Computed values

* bimolecular gas-phase exchange WHF5 + AlH3 → WH2F4 + AlH2F: ωB97X-D3(BJ) r(W–F) of the reacting bond in the first reactant 1.84 Å, Mayer bond order of the reacting W-F bond in the first reactant 1.08, Hirshfeld atomic charge on tungsten in reactant 1 0.91 e, internuclear distance of the reacting Al–H bond in the second reactant 1.59 Å, Mayer's bond order for the reacting aluminum-hydrogen bond in the second-listed reactant 0.95, Hirshfeld charge on Al in the second reactant 0.49 e
* wurtzite-type ZnO(0001) layer contacted on both sides by grounded IrAl(110) electrodes, 8 cation planes thick, CsCl-type IrAl strained to fit the film, abrupt single-domain model, at the interface that the polarization points toward: r2SCAN+rVV10 (remark: not checked against measurements; the electrode is strained by up to 6.5%; an electrode reconstructed) number of contacts from film O to electrode Al, normalized by interface area 2.2 per nm², shortest O(film)–Al(electrode) distance 1.95 Å, avg. contact length, film O to electrode Al 1.95 Å, number of contacts from film Zn to electrode Ir, normalized by interface area 11.1 per nm², shortest Zn(film)–Ir(electrode) distance 2.53 Å, avg. contact length, film Zn to electrode Ir 2.70 Å
* aqueous cleavage of the Si-C bond of Si(OH)F2-CH2SiH3 (a cluster model of SiC or SiCO) by water (helped by NH3), 3 further explicit waters, etchant at 1 mol/L, associative path: r2SCAN-D4/SMD//B3LYP-D4 (remark: this method missed its lab check) ΔG of the reactant complex vs. separated reactants (25 °C) -8.3 kJ mol⁻¹, relative Gibbs energy of TS1 (Si-O bond forming and H transfer, 25 °C, separated reactants taken as zero) 34.6 kJ mol⁻¹, free energy ΔG of the reaction intermediate referenced to infinitely separated reactants (adduct, 25 °C) -9.0 kJ mol⁻¹, ΔG(isolated reactants → transition state 2) for Si–C cleavage accompanied by H transfer at 25 °C 118.2 kJ mol⁻¹, product-complex free energy at 25 °C, referenced to the free reactants -99.0 kJ mol⁻¹
* dissociation of adsorbed MoOI4 into adsorbed MoOI3 and I on Mo/Si-terminated tetragonal MoSi2(110): harmonic transition-state theory on r2SCAN+rVV10//rev-vdW-DF2 (remark: the same calculation in rev-vdW-DF2 missed its lab check on barriers) log10(k1/s⁻¹), forward step, T = 200 °C 10.4, log10(k1/s⁻¹), forward step, T = 300 °C 10.8, log10(k1/s⁻¹), forward step, T = 400 °C 11.1, log10 of the reverse reaction rate per site in s⁻¹ at unit coverages and 300 °C 5.8, log₁₀ of the surface reaction probability per collision from the gas phase at 300 °C 0.0
* silicon in place of an tungsten atom in amorphous WN, mean over sites: PBEsol on r2SCAN geometries (remark: not checked against measurements; a learned potential made the glass; only 1 site gave a value; sites were chosen for an easy hop of the host's atom) binding energy to a neighboring W vacancy (positive = attractive) -0.35 eV
* Ga2O3 with an amorphous structure, O atom (bonded to 3 Ga at 1.86 to 2.02 Å) (the lower in coupling of 2 such), defect-free, quenched sample 6: r2SCAN with semicore states (remark: such values missed their lab check; a learned potential made the glass) ¹⁷O quadrupolar coupling constant C_Q 5.18 MHz
* substitutional Ir on one Si site 1.9 Å below the Si-terminated TaSi2(10-12) surface: rev-vdW-DF2 height of the iridium atom over the uppermost atoms of the pristine surface -1.85 Å, off-site relaxation distance of iridium 0.10 Å, shortest Ir–Si distance 2.52 Å, shortest Ir–Ta distance 2.62 Å, Bader charge on Ir -1.30 e, maximum displacement of the host atoms 0.17 Å
* the reaction CoCp(CO)2* + O* → Co(cyclo[CCHCHCHCH])(CO)2* + OH* on Co(0001): harmonic transition-state theory on rev-vdW-DF2 (remark: this method missed its lab check on barriers; a ligand is bound by another atom than usual; an adsorbate's ring lies on the surface, and has nearly left its metal) log10 of the reverse reaction rate per site in s⁻¹ at unit coverages and 300 °C 4.2
* the reaction Hf(HCl)Cp2NCl* → HfCp2NCl* + HCl* on Hf/N-terminated HfN(100): harmonic transition-state theory on r2SCAN+rVV10//rev-vdW-DF2 (remark: the same calculation in rev-vdW-DF2 missed its lab check on barriers; a reactant or product has no intact minimum) log10(k1/s⁻¹), forward step, T = 200 °C 12.4, log10(k1/s⁻¹), forward step, T = 300 °C 12.4, log10(k1/s⁻¹), forward step, T = 400 °C 12.4
* [Au(C2H4NO2)2]+ in water, square planar, singlet, ligand bound by 2 amine N and 2 carboxyl O; ligand, in any protonation state: glycinate: ωB97M-V/SMD//B3LYP-D4 with 12 explicit outer waters net IAO charge on the outer-sphere waters 0.17 e
* Al2Au (Fm-3m, #225), Ar_i diffusion, on the way Ar takes a site of Al and pushes that atom out, at the highest saddle for diffusion in three dimensions, Ar next to 2 Au and 4 Al, host Al displaced off the lattice sites: DFT (r2SCAN) d_min(Ar-Au) 2.62 Å, d_min(Ar-Al) 2.99 Å, off-centre distance of argon from the closest ideal aluminum site (vacated) 1.50 Å, Ar jump distance 2.54 Å
* gallium zinc oxide (amorphous, 1 Ga per 1 Zn), Zn atom (bonded to 4 O; 3.06 Å from the defect) at interstitial H (charge -1; as a hydroxyl; nearest metals Zn at 2.4 Å, Ga at 2.5 Å, Ga at 2.6 Å, Zn at 2.6 Å and Ga at 2.9 Å): DFT (r2SCAN) (remark: not checked against measurements; a learned potential made the glass; metals trap two of the electrons; without the cell's charged background, about 0.2 eV higher per unit of positive charge; with the core hole its sign may differ) initial-state Zn 1s core-level binding energy shift relative to the Zn average in the defect-free film 0.01 eV, Zn 1s binding energy shift in the initial-state approximation, relative to the same atom without the defect -0.02 eV